Compound & Symmetry & System & Functional & Remark & Result \\
\hline
Na3PuO4 & Fmmm & - & r2SCAN meta-GGA & - & maximum local spin moment 2.690 μB \\
Pb4Cd2SnTe7 & Cm & silver incorporated on the lead sublattice (site 2 of 4), 1 in 12 & DFT-LDA & - & substitutional energy 0.95 eV \\
LiAgPb2Te2F2 & P-4m2 & - & HSE06 hybrid DFT & - & AgPbTeF–LiPbTeF mixing energy (P4/nmm endmembers as reference) -5.268 meV atom⁻¹ \\
Hf2CN & P4/nmm & (100) face, 8.0 Å film & HSE06 hybrid DFT & doubtful: it includes the strain energy of another functional's geometry & surface formation energy 3.53 J m⁻² \\
Y2CuO4 & Cmce & (110) surface, 9.8 Å film & DFT (PBEsol) & - & ionization energy 4.98 eV \\
Pb5CdS6 & C2/m & (010) face, 12.3 Å film & HISS & - & calculated min. direct gap 2.170 eV \\
Ba2CaTeO6 & Fm-3m & (110) surface, 11.8 Å film & DFT (PBEsol) & - & calculated energy gap 2.57 eV \\
TaAu5 & P4/mmm & (110) surface, 8.2 Å film & HLE17 & - & DOS near E_F (about ±0.2 eV) 0.575 states/eV per atom \\
Ru2Si & C2/m & (100) face, 14.6 Å film & r2SCAN meta-GGA & - & surface formation energy 2.83 J m⁻² \\
InAl3Sb4 & Cm & (010) surface, 6.6 Å film & DFT (PBEsol) & - & calculated energy gap 0.00 eV \\
L21 TiCo2Al & - & scandium incorporated on the titanium sublattice, 1 in 8 & DFT (PBEsol) & - & DOS near E_F (about ±0.4 eV) 0.570 states/eV per atom; spin polarization around the Fermi energy 37.86 %; net spin magnetic moment per cell 6.702 μB; maximum local spin moment 0.520 μB \\
SrPtSn3 & Fmm2 & - & BEEF-vdW & - & DOS near E_F (about ±0.4 eV) 0.364 states/eV per atom \\
Sc2InGa2N5 & C2/m & (001) surface, 9.9 Å film & HSE06 hybrid DFT & - & calculated min. direct gap 1.600 eV \\
In4AlP5 & I-4m2 & (100) face, 4.1 Å film & r2SCAN meta-GGA & - & surface formation energy 0.63 J m⁻² \\
MgScZr2 & Pmm2 & - & DFT-LDA & - & DOS near E_F (about ±0.2 eV) 1.030 states/eV per atom; ⟨v_F⟩ 2.269 10⁵ m/s \\
Ba3VO5 & I4/mcm & potassium incorporated on the barium sublattice (10-fold site), 1 in 12 & r2SCAN meta-GGA & - & a-axis length 7.310 Å; c 11.80 Å; average distance from the dopant site to its 10 nearest neighbors 3.124 Å; ΔV_atom/V_atom 0.442 % \\